Calculated properties

At the PBEsol level, monoclinic GeIr2Ni2Si3 (#6) shows a theoretical E_gap of 0.0 eV.

According to PBE, GaAl2PAs2 (Imm2) (remark: doubtful) has a CBM effective mass of 0.23 mₑ.

According to PBEsol, FeMnPdNi (Pmmm) has an average volume per atom of 12 A^3/atom.

According to HSE03, a 2D sheet of GaInO2 has a theoretical Eg (direct) of 2.455 eV.

At the PBEsol level, monoclinic HfN4Nb2Ti (#10) shows an average volume per atom of 10 A^3/atom.

At the revPBE level, Ta2NbVC2 (P3m1) (2 + 2 superlattice) shows an E_form of -0.6 eV/atom.

According to GFN1-xTB (tight binding), monoclinic Ge3Si3Sn2 (#6) (superlattice period 1 + 1) has an average volume per atom of 25 A^3/atom.

According to HSE06@PBE, monoclinic Cd3SSe2TeZn (#6) (superlattice period 3 + 3) (remark: doubtful: the cells may differ in a second way, such as a distortion that only some of them made, so their differences needn't come from the stated change) has a theoretical E_gap of 1.2 eV.